DFT results

Ge1 O8 Si2 Ti1 (Immm); RPA@r2SCAN; GeSiO4–TiSiO4 mixing energy (Cmmm endmembers as reference): 25.92 meV atom⁻¹